DFT results

RaCrS₂ (space group P4/nmm, No. 129) by r²SCAN => frequency of the lowest Γ-point optical mode (negative values denote imaginary frequencies) 43.06 cm⁻¹